DFT results

crystal, space group, case, functional, remark, result
C on Si's site near the interface of nitrided SiO2 on the polar faces of 4H-SiC, -, "1.1 Å into the 4H-SiC from interface 2, the C face, (000-1), of 4H-SiC against nitrided SiO2, at a site bonded to 2 C + 2 N, Fermi level at the VBM of 4H-SiC, against graphite and Si", r2SCAN, one site in one model; not checked against measurements, E_form(q = -1) 6.27 eV; E_form(q = -2) 8.29 eV; E_form(q = -3) 11.79 eV
non-bridging O bonded to one Si near the a-SiO2/1L MoS2 interface, -, 0.8 Å from interface 2 on the amorphous SiO2 side, HSE06+D3(BJ), one site in one model; shallow levels aren't counted; includes a wider rearrangement of the stack, stable charge state with the Fermi level at the VBM of monolayer MoS2 1 e; charge state with the lowest formation energy for EF at the CBM of ML MoS2 -1 e
"HfO2(-111) (monoclinic, hydroxylated, 2.3 terminal OH nm⁻² + 2.3 bridging OH nm⁻²)", -, "Zr atom (in C7H12NOZr; bonded to O, N and 5 C, and to 2 O of the surface) of the adsorbed product of the step O-Zr(C5H5)(NMe2)2* + H2O → O-Zr(C5H5)(NMe2)(OH)* + HNMe2 (earlier: ZrCp(NMe2)3 binds at O-H and loses NMe2 as HNMe2), coverage = 0.76/nm2", r2SCAN ΔSCF on r2SCAN+rVV10 geometries, "its lab check passed, but had no case like this; its calibration, in a metal, may not carry over; the product may have lower forms; less sure for a transition metal in a compound", BE(Zr 3d5/2) relative to E_vac of the surface prior to adsorption (single-line experimental calibration) 186.34 eV
clean (2×2)-reconstructed InN(0001) with indium adatoms, -, "neutral Ca atom on In's site, 1.30 nm² supercell", r2SCAN+rVV10, "includes a rearrangement of the surface; its electronic state is in doubt; the polar slab has an unscreened field; the reference's carrier lies at the surface, so it depends on that one's depth", average bond length between Ca and its host neighbors in the fifth atomic layer 2.34 Å
InGaZnO4, P2/m, "vacancy of In next to interstitial H, with its cations ordered, on the In site with 6 O neighbours at a mean 2.19 Å, net spin 2 μB at charge +2 and 1 μB at charge +1", HISS, the same atoms are lower as another defect, mass-weighted displacement ΔQ between charge states +2 and +1 8.67 amu^½ Å; maximum atomic displacement between charge states +2 and +1 1.41 Å
atomic nitrogen occupying a subsurface interstice of aluminum/nickel-terminated NiAl(110), -, "least strongly bound atom of the N adlayer (10.0 nm⁻², 7 per cell), lowest-energy site at a depth of up to 2.15 Å, other adatoms remaining on the surface", RPBE on rescaled rev-vdW-DF2 geometries, "the same calculation in rev-vdW-DF2 missed its lab check on pure metals; the layer reconstructs the surface, and other reconstructions may be lower; reference state: metastable, as a structure with a displaced host atom lies over 1 eV lower", relative energy (on-surface nitrogen taken as zero) 0.82 eV
amorphous Ga-Zn-O with Ga:Zn = 1:5, -, "O atom (bonded to 4 Zn; 2.85 Å from the defect) at an O vacancy holding one H (charge +1; as H on metal; the missing O was bonded to 1 Ga and 3 Zn; nearest metals Zn at 1.9 Å, Ga at 2.0 Å, Zn at 2.0 Å, Zn at 2.4 Å and Zn at 3.1 Å)", r2SCAN, "such values missed their lab check; a learned potential made the glass; the sign means little, as η is near 1", ¹⁷O quadrupolar coupling constant C_Q -3.22 MHz; quadrupolar asymmetry 0.90
hydroxyl-terminated α-Al2O3(0001) at a bridging OH coverage of 15.3 nm⁻², -, "C atom (in a molecule with no bond to the surface; bonded to 2 H and 2 C; one of 2 alike) of intact adsorbed BuNH2, coverage = 0.73/nm2", PBEsol ΔSCF on r2SCAN+rVV10 geometries, -, BE(C 1s) relative to E_vac of the surface prior to adsorption (single-line experimental calibration) 289.58 eV
amorphous In-Ga oxide (In:Ga = 1:5), -, "Ga atom (neighbours O at 1.85, 1.89, 2.00 and 2.04 Å; H at 1.60 Å; nearest metal Ga at 2.92 Å; 1.6 Å from the defect) at an O vacancy with one H 4.1 Å away (charge +1; as H on metal; the missing O was bonded to 3 Ga; the metals nearest to the vacant site are Ga at 2.2 Å, Ga at 2.6 Å, Ga at 2.9 Å, Ga at 3.1 Å and Ga at 3.1 Å)", r2SCAN ΔSCF, "not checked against measurements; a learned potential made the glass; without the cell's charged background, about 0.2 eV higher per unit of positive charge", "EB(Ga 2p) − ⟨EB(Ga 2p, defect-free film)⟩ -0.25 eV"
bare W(110), -, "band of the bend of CH bonded to two C and W (the 5th highest in wavenumber of 7 such; one mode per cell) at the reacting site after the step aniline → NHPh* + H* (aniline dissociates at a bond to H), 1.1 nm² cell", PBEsol, such values missed their lab check in r2SCAN+rVV10; the product may have lower forms, harmonic frequency 785 1/cm
polar o-Hf0.5Zr0.5O2 co-doped with cation-site Sc (3.12%) and anion-site H (1.56%), -, "no applied stress, random alloy modelled by one Zr16Hf15ScO63H SQS, single-domain, axis convention: 1 the longest axis, 3 parallel to P on the fluorite-referenced branch", r2SCAN+rVV10, not checked against measurements, elastic tensor component C44 91 GPa; elastic tensor component C55 93 GPa; elastic tensor component C66 130 GPa
4H-SiC, P6_3mc, "Si_C–C_i pair, 4H polytype, charge +1, spin 1/2, on the quasi-cubic site of C, about Cs symmetry, nucleus: Si with 4 C at 1.80 to 1.89 Å, 1.8 Å from the atom with the most spin", PBEsol on HSE06 geometries, this charge is never the stable one; the isotropic part lacks core polarization, ²⁹Si isotropic hyperfine coupling constant 16.1 MHz; A_dip(²⁹Si) (A∥ = A_iso + 2A_dip) 0.41 MHz